DFT results

When cubic HgMoTa2 [Fm-3m] (at 12 GPa) is calculated with LDA (remark: doubtful), the density of states at the Fermi level is 0.301 states/eV per atom and the mean Fermi velocity is 2.557 10⁵ m/s.
When monoclinic MoTaGe2Si2 [Cm] is calculated with WC, the density of states at the Fermi level is 0.274 states/eV per atom.
We ran PBE on orthorhombic Sn2AgCu5 [Pmm2] and found that its density of states at the Fermi level is 0.256 states/eV per atom.
We ran PBE on monoclinic Ti3NbSi2Ge2 [Pm] (-1.5% (001) biaxial strain) and found that its density of states at the Fermi level is 0.624 states/eV per atom, its energy relative to the unstrained cell is 3.665 meV/atom and its mean in-plane stress, positive in tension is -2.491 GPa.
We ran PBE+D3(BJ) on Cu7Zn [P2/m] and found that its density of states at the Fermi level is 0.295 states/eV per atom.
We ran WC on hexagonal hafnium nitride (HfN) [P6_3mc] and found that its density of states at the Fermi level is 0.707 states/eV per atom.
We ran LDA+SOC on trigonal ordered TiSe0.5Te1.5 [P3m1] and found that its density of states at the Fermi level is 0.475 states/eV per atom.
When rhombohedral CrTaC2 [R-3m] (constrained to the TaWC2 lattice) is calculated with PBE, the density of states at the Fermi level is 0.461 states/eV per atom, the mean Fermi velocity is 4.670 10⁵ m/s, the spin polarisation near the Fermi level is 25.56 % and the largest spin moment on one atom is 2.115 μB.
When orthorhombic Sn2PI [Pmc2_1] (-2.25% (100) biaxial strain) is calculated with LDA, the density of states at the Fermi level is 0.231 states/eV per atom.
We ran PBE on hexagonal ReWTe4 [P-6m2] (at 3 GPa) (remark: doubtful: the k-mesh, or the interpolation on it, may be too coarse) and found that its density of states at the Fermi level is 0.697 states/eV per atom.
When RuNiAl2 [P4/mmm] (+1.2% uniaxial strain along [001]) is calculated with LDA, the density of states at the Fermi level is 0.341 states/eV per atom, the mean Fermi velocity is 5.487 10⁵ m/s, the energy relative to the unstrained cell is 1.468 meV/atom and the uniaxial stress, positive in tension is 3.202 GPa.
We ran PBEsol on cubic AlGaC [F-43m] and found that its density of states at the Fermi level is 0.302 states/eV per atom and its mean Fermi velocity is 10.12 10⁵ m/s.
We ran LDA on monoclinic SnTaSe4 [P2/m] (uniaxial [001] strain of +3%) and found that its density of states at the Fermi level is 0.514 states/eV per atom and its uniaxial stress, positive in tension is 2.686 GPa.
We ran r2SCAN on orthorhombic ZrBaSi2 [Amm2] and found that its density of states at the Fermi level is 0.589 states/eV per atom and its mean Fermi velocity is 3.390 10⁵ m/s.
When δ-tantalum nitride is calculated with PBE (remark: doubtful), the density of states at the Fermi level is 0.368 states/eV per atom.
When trigonal Ge2InGaTe5 [P3m1] (at 2 GPa) is calculated with LDA, the density of states at the Fermi level is 0.372 states/eV per atom.
When an atomically thin sheet of TiSSe is calculated with LDA (VWN), the density of states at the Fermi level is 0.299 states/eV per atom.
We ran r2SCAN on tetragonal Pt3FePd4 [I4/mmm] (remark: doubtful) and found that its density of states at the Fermi level is 1.060 states/eV per atom and its spin polarisation near the Fermi level is -39.66 %.
When orthorhombic MnW [Cmmm] (+3.38% [100]/[001] shear strain) is calculated with LDA, the density of states at the Fermi level is 0.909 states/eV per atom, the mean Fermi velocity is 4.376 10⁵ m/s, the spin polarisation near the Fermi level is 39.06 %, the largest spin moment on one atom is 1.286 μB, the energy relative to the unstrained cell is 6.840 meV/atom and the shear stress is 4.861 GPa.
We ran LDA on monoclinic NiCoGeSi [P2_1] and found that its density of states at the Fermi level is 0.449 states/eV per atom.
We ran rev-vdW-DF2 on tetragonal Cd4YPO4 [P4/mmm] (+2.4% equibiaxial strain in (001), other strain components zero) (remark: doubtful: the k-mesh, or the interpolation on it, may be too coarse) and found that its density of states at the Fermi level is 0.013 states/eV per atom.
When cubic SnAgNi2 [Fm-3m] (constrained to the Ni2PdSn lattice) is calculated with PBE, the density of states at the Fermi level is 0.547 states/eV per atom and the mean Fermi velocity is 6.365 10⁵ m/s.
We ran LDA on Sn5Ga3 [C2/m] (on the lattice of In5Ga3) and found that its density of states at the Fermi level is 0.469 states/eV per atom.
When trigonal VWS2Te2 [P3m1] (+1.5% (0001) biaxial strain) is calculated with PBE+D3(BJ), the density of states at the Fermi level is 0.320 states/eV per atom, the spin polarisation near the Fermi level is -60.56 %, the largest spin moment on one atom is 0.652 μB, the energy relative to the unstrained cell is 5.225 meV/atom and the mean in-plane stress, positive in tension is 2.844 GPa.
When rhombohedral ordered GaP0.5Sb0.5 [R-3m] is calculated with PBEsol, the density of states at the Fermi level is 0.428 states/eV per atom and the mean Fermi velocity is 11.58 10⁵ m/s.
When hexagonal tungsten mononitride [P-6m2] is calculated with SCAN, the density of states at the Fermi level is 0.494 states/eV per atom and the mean Fermi velocity is 7.287 10⁵ m/s.
We ran LDA on TlBPAs [R3m] and found that its density of states at the Fermi level is 0.169 states/eV per atom and its mean Fermi velocity is 5.905 10⁵ m/s.
When tetragonal Cr2YRbO6 [P4/mmm] is calculated with r2SCAN, the density of states at the Fermi level is 0.200 states/eV per atom, the spin polarisation near the Fermi level is 100 % and the largest spin moment on one atom is 1.721 μB.
We ran LDA (VWN) on hexagonal AlInCu2Co2 [P-6m2] and found that its density of states at the Fermi level is 0.646 states/eV per atom, its spin polarisation near the Fermi level is -33.23 % and its largest spin moment on one atom is 0.931 μB.
We ran PBE on HfMoP2 [Imm2] (-1.2% uniaxial strain along [100]) and found that its density of states at the Fermi level is 0.161 states/eV per atom, its mean Fermi velocity is 3.174 10⁵ m/s, its energy relative to the unstrained cell is 1.703 meV/atom and its uniaxial stress, positive in tension is -2.644 GPa.
When LaYPt4Ga4 [P4mm] (-1% biaxial strain in the (001) plane) is calculated with r2SCAN (remark: doubtful), the density of states at the Fermi level is 0.577 states/eV per atom.
We ran r2SCAN on monoclinic NbTa5 [P2/m] (uniaxial [001] strain of +2.4%) and found that its density of states at the Fermi level is 1.254 states/eV per atom, its energy relative to the unstrained cell is 5.457 meV/atom and its uniaxial stress, positive in tension is 4.071 GPa.